{"formula": "marcasite-type FeP2", "sg": "Pnnm", "xc": "DFT-LDA", "V/N [A^3/atom]": 12.1}
{"formula": "Pb2ZrTiO6", "sg": "Pmm2", "case": "at 5 GPa", "xc": "PET-OMat-S (machine-learned potential)", "V/N [A^3/atom]": 13.6}